Simulation summary

Q: What does PBEsol on HSE06 geometries give for a W atom occupying an Al lattice site in wurtzite AlN [P6₃mc] (charge -1, spin 2, about Cs symmetry, nucleus: N with 3 Al at 1.85 to 1.87 Å and 1 W at 2.09 Å, 2.09 Å from the atom with the most spin) (remark: sensitive to the k-mesh)?
A: The isotropic part of the nitrogen-14 hyperfine tensor is -0.27 MHz, the ¹⁴N anisotropic hyperfine constant b (A∥ = a + 2b) is -0.76 MHz, the ¹⁴N NQCC is 0.73 MHz and the Voronoi spin population of the atom is 0.166 electrons.